Simulation summary

| formula | system | theory | remark | EA [eV] |
|---|---|---|---|---|
| Bi$_{4}$Sb$_{2}$Te$_{9}$ | two-dimensional crystal, +1% biaxial strain in its plane | HSE | - | 4.4 |
| SnGeSeTe | sheet, +1.6% uniaxial strain in its plane, at right angles to a shortest lattice vector, other dimensions held | HSE06@PBE | doubtful | 3.1 |
| GeSb$_{2}$Se$_{4}$ | two-dimensional crystal, -0.75% biaxial strain in its plane | HSE06@PBE | doubtful | 4.5 |
| GeSc2Se4 | sheet | HSE | doubtful | 4.7 |
| Bi$_{2}$Te$_{3}$ | two-dimensional crystal | revTPSS | - | 4.4 |
| WMoS$_{4}$ | two-dimensional crystal | HSE06@PBE | - | 3.6 |
| MoWTe$_{4}$ | two-dimensional crystal, +1.5% biaxial strain in its plane | DFT-LDA | - | 4.0 |
| Cd$_{2}$SnBr$_{6}$ | two-dimensional crystal | LDA+U | - | 4.2 |
| Sb2SeTe2 | sheet, +0.5% biaxial strain in its plane | HSE06@PBE | doubtful | 4.6 |
| ZrSSe | two-dimensional crystal | HSE | - | 5.2 |
| GeS | sheet, +1.2% biaxial strain in its plane | WC | - | 3.4 |
| ZrTe$_{2}$I$_{2}$ | two-dimensional crystal, on the lattice of ThTe2I2 | HSE | - | 4.2 |